PBEsol on rescaled r2SCAN geometries predicts that a B interstitial in TiSi₂ (titanium disilicide) (#70) (lowest-energy site, B coordinated by 4 Si and 2 Ti, referenced to α-rhombohedral B) (remark: not checked against measurements) has a solution energy E_sol excluding zero-point energy of 0.62 eV. r2SCAN on r2SCAN+rVV10 geometries predicts that one HF molecule in amorphous SiO2 with one OH group to six Si (modelled as Si36O75H6) (at one cell's lowest site, centred 1.65 Å from the nearest atom of the undisturbed glass, closest contact H to O 1.55 Å) (remark: not checked against measurements; the glass is a bond-switching model) has a dissolution energy (referenced to the free gas, negative if favorable) of -0.59 eV. DD-PBE0 on r2SCAN geometries gives interstitial Mo in amorphous SiBCN containing 8% H (q = +4 e, Fermi level in mid-gap, arithmetic mean over the global-minimum sites of the cells) (remark: not checked against measurements; the glass is a bond-switching model; the guest binds to a flaw of the glass in some cells; the glass settled further in some cells; this method may prefer other sites) an E_sol (ref. free Mo atom) of -0.12 eV. r2SCAN on r2SCAN+rVV10 geometries predicts that one Kr atom in amorphous ZrO2 (at one cell's lowest site, centred 2.1 Å from the nearest atom of the undisturbed glass, closest contact Kr to O 2.70 Å) (remark: not checked against measurements; a learned potential made the glass; bonds of the glass change) has a dissolution energy (referenced to the free gas, negative if favorable) of 2.03 eV. r2SCAN+rVV10 on r2SCAN geometries gives Ru dissolved interstitially in a-SiCN:H with 21% H (q = -1 e, Fermi level in mid-gap, arithmetic mean over the global-minimum sites of the cells) (remark: not checked against measurements; the glass is a bond-switching model; the guest binds to a flaw of the glass in some cells; the glass settled further in some cells) a dissolution energy relative to bulk Ru of 0.19 eV and an E_sol (ref. free Ru atom) of -6.48 eV. RPBE on r2SCAN geometries gives an extra W atom in amorphous Pd78Cu6Si16 (relaxed from the largest voids, mean over sites) (remark: not checked against measurements; a learned potential made the glass) a dissolution energy relative to bulk W of 1.07 eV and a saddle-point energy of the lowest-barrier hop relative to bulk W of 1.92 eV. RPBE on rescaled r2SCAN geometries gives chlorine trapped by the aluminum vacancy in NiAl (nickel monoaluminide) (#221) (Cl adjacent to 8 Ni and 5 Al, including the cost of creating the Al vacancy, relative to gas-phase Cl₂ and pure aluminum) (remark: not checked against measurements) a solution energy E_sol excluding zero-point energy of 3.93 eV and a solution energy E_sol with r²SCAN ZPE of 3.94 eV. PBEsol on r2SCAN geometries gives a Mn interstitial in TiC (titanium monocarbide) (#225) (remark: not checked against measurements) a dissolution energy of Mn, referenced to bulk Mn of 6.32 eV. DD-PBE0 on r2SCAN geometries predicts that interstitial Na in a-C:H (36 at.% H) (q = +1 e, Fermi level in mid-gap, arithmetic mean over the global-minimum sites of the cells) (remark: not checked against measurements; the glass is a bond-switching model) has an E_sol (ref. free Na atom) of -0.78 eV. PBEsol on r2SCAN geometries predicts that a substitutional Si impurity at the C site in WC (tungsten monocarbide) (#187) (Δμ_i ≤ 0 and vacancy E_f ≥ 0 as the only bounds on the rich limits, no limits from other compounds) (remark: not checked against measurements) has a solution energy of Si under W-rich conditions, relative to bulk Si of 2.96 eV and a solution energy of Si under C-rich conditions, relative to bulk Si of 3.45 eV. r2SCAN on r2SCAN+rVV10 geometries gives one Xe atom in organosilicate glass (SiCOH) with CH2 as a quarter of its bridges (modelled as Si32C16O48H32) (at one cell's lowest site, centred 3.44 Å from the nearest atom of the undisturbed glass, closest contact Xe to H 3.46 Å) (remark: not checked against measurements; the glass is a bond-switching model) a dissolution energy (referenced to the free gas, negative if favorable) of -0.10 eV. rev-vdW-DF2 on r2SCAN+rVV10 geometries predicts that one N2 molecule in a-Si₄O₅N₂ (lowest-energy interstitial site of one cell, centre 2.74 Å from the nearest pristine host atom, shortest contact with the host N···O 2.71 Å) (remark: not checked against measurements; a learned potential made the glass) has a dissolution energy (referenced to the free gas, negative if favorable) of 0.00 eV. r2SCAN on r2SCAN+rVV10 geometries predicts that one H2 molecule in a-TiSi₂O₆ (lowest-energy interstitial site of one cell, centre 3.01 Å from the nearest pristine host atom, shortest contact with the host H···O 2.72 Å) (remark: not checked against measurements; a learned potential made the glass) has a dissolution energy (referenced to the free gas, negative if favorable) of -0.05 eV. r2SCAN gives a substitutional Cu impurity at the Nb site in NbN (niobium mononitride) (#187) (remark: not checked against measurements) a dissolution energy of Cu with elemental bulk Cu and Nb as reference states of 4.15 eV. r2SCAN+rVV10 on r2SCAN geometries gives an extra Al atom in amorphous SiO2 (charge +3, Fermi level at mid-gap, mean over cells' lowest sites) (remark: not checked against measurements; a learned potential made the glass) a dissolution energy relative to bulk Al of 3.51 eV and an E_sol (ref. free Al atom) of -0.22 eV. rev-vdW-DF2 on r2SCAN+rVV10 geometries gives one H2 molecule in a-HfSiO₄ (lowest-energy interstitial site of one cell, centre 2.73 Å from the nearest pristine host atom, shortest contact with the host H···O 2.54 Å) (remark: not checked against measurements; a learned potential made the glass) a dissolution energy (referenced to the free gas, negative if favorable) of -0.19 eV. r2SCAN gives an extra Ni atom in hydrogenated amorphous silicon carbonitride (SiCN:H) with 39% H (charge -1, Fermi level at mid-gap, mean over cells' lowest sites) (remark: not checked against measurements; the glass is a bond-switching model) a dissolution energy relative to bulk Ni of 2.05 eV and an E_sol (ref. free Ni atom) of -2.54 eV. r2SCAN+rVV10 predicts that one Xe atom in organosilica glass (SiCOH) with Si:CH3 = 3:1 (model composition Si₃₀C₁₀O₅₅H₃₀) (lowest-energy interstitial site of one cell, centre 3.11 Å from the nearest pristine host atom, shortest contact with the host Xe···H 3.24 Å) (remark: not checked against measurements; the glass is a bond-switching model) has a dissolution energy (referenced to the free gas, negative if favorable) of -0.40 eV and a ZPE correction to E_sol of 0.01 eV. PBEsol on r2SCAN geometries predicts that an extra Na atom in organosilicate glass (SiCOH) with two methyl groups to three Si (charge 0, mean over cells' lowest sites) (remark: not checked against measurements; the glass is a bond-switching model; charge or spin leaves the guest in some cells) has a dissolution energy relative to bulk Na of 0.93 eV and an E_sol (ref. free Na atom) of -0.23 eV. PBE0-D3(BJ) on r2SCAN+rVV10 geometries gives one Kr atom in reduced-density amorphous SiO₂ (lowest-energy interstitial site of one cell, centre 3.5 Å from the nearest pristine host atom, shortest contact with the host Kr···O 3.50 Å) (remark: not checked against measurements; the glass is a bond-switching model) a dissolution energy (referenced to the free gas, negative if favorable) of -0.33 eV. PBEsol on r2SCAN geometries gives a Ni interstitial in TaSi₂ (tantalum disilicide) (#180) (remark: not checked against measurements) a dissolution energy of Ni, referenced to bulk Ni of 1.10 eV. r2SCAN predicts that O trapped at a vacancy of Rh in RhSi (Pnma) (O next to 3 Si, including the vacancy's formation, O taken from O2 gas, removed Rh referred to the pure element) (remark: not checked against measurements) has a solution energy E_sol excluding zero-point energy of 0.27 eV and a heat of solution with zero-point correction of 0.31 eV. PBEsol on rescaled r2SCAN geometries gives interstitial N in TiSi (Pnma) (most stable site, N next to 4 Ti and 2 Si, N taken from NH3 with release of H2) (remark: not checked against measurements) a solution energy E_sol excluding zero-point energy of 1.44 eV and a solution energy E_sol with r²SCAN ZPE of 1.00 eV. r2SCAN+rVV10 on rescaled r2SCAN geometries gives oxygen trapped by the aluminum vacancy in RuAl (ruthenium monoaluminide) (#221) (2 Al and 2 Ru around O, one Ru hop giving V_Ru + Ru_Al, vacancy E_f included, relative to O in O₂(g) and removed Al in its elemental phase) (remark: not checked against measurements) a solution energy E_sol excluding zero-point energy of 2.04 eV and a solution energy E_sol with r²SCAN ZPE of 2.06 eV. PBEsol on r2SCAN geometries gives a substitutional Ag impurity at the Mo site in Mo₂N (dimolybdenum nitride) (#141) (remark: not checked against measurements; the host's order may not be its lowest; the perfect host can distort, which makes this less sure; may not be converged with the cell's size) a dissolution energy of Ag with elemental bulk Ag and Mo as reference states of 1.66 eV. RPBE on r2SCAN geometries predicts that a substitutional Ru impurity at the Ti site in Ti₂AlN (#194) (remark: not checked against measurements) has a dissolution energy of Ru with elemental bulk Ru and Ti as reference states of 2.09 eV. r2SCAN+rVV10 predicts that one H2 molecule in porous organosilicate glass (SiCOH) with two methyl groups to three Si (modelled as Si27C18O45H54) (at one cell's lowest site, centred 3.04 Å from the nearest atom of the undisturbed glass, closest contact H to O 2.78 Å) (remark: not checked against measurements; the glass is a bond-switching model) has a dissolution energy (referenced to the free gas, negative if favorable) of -0.10 eV and a ZPE correction to E_sol of 0.05 eV. r2SCAN+rVV10 gives one HF molecule in amorphous sp²-bonded BN (at one cell's lowest site, centred 2.79 Å from the nearest atom of the undisturbed glass, closest contact H to N 1.75 Å) (remark: not checked against measurements; the glass is a bond-switching model; for the intact gas, which may also react with the glass) a dissolution energy (referenced to the free gas, negative if favorable) of -0.67 eV and a ZPE correction to E_sol of 0.07 eV. DD-PBE0 on r2SCAN geometries gives an excess Cu atom dissolved in porous OSG (SiCOH) at two methyl groups per three Si (q = +1 e, Fermi level in mid-gap, arithmetic mean over the global-minimum sites of the cells) (remark: not checked against measurements; the glass is a bond-switching model) an E_sol (ref. free Cu atom) of -1.98 eV. r2SCAN+rVV10 predicts that one triplet O2 molecule in hydrogenated amorphous silicon carbonitride (a-SiCN:H, 21 at.% H, Si₄₆N₃₂C₂₆H₂₈ cell) (lowest-energy interstitial site of one cell, centre 2.18 Å from the nearest pristine host atom, shortest contact with the host O···H 2.04 Å) (remark: not checked against measurements; the glass is a bond-switching model; the search can miss sites where the gas takes an electron or reacts; for the intact gas, which may also react with the glass; the gas is partly an ion, which semilocal DFT favours; some of the gas's spin passes to the glass; another electronic state may be lower) has a dissolution energy (referenced to the free gas, negative if favorable) of -0.53 eV and a ZPE correction to E_sol of 0.00 eV. PBEsol on r2SCAN geometries gives a substitutional Na impurity at the Si site in Ti₅Si₃ (pentatitanium trisilicide) (#193) (remark: not checked against measurements) a dissolution energy of Na with elemental bulk Na and Si as reference states of 5.83 eV. r2SCAN+rVV10 on r2SCAN geometries gives an extra Ga atom in amorphous SiBCN with 8% H (charge +1, Fermi level at mid-gap, mean over cells' lowest sites) (remark: not checked against measurements; the glass is a bond-switching model; the guest binds to a flaw of the glass in some cells; the glass settled further in some cells) a dissolution energy relative to bulk Ga of 0.06 eV and an E_sol (ref. free Ga atom) of -2.98 eV.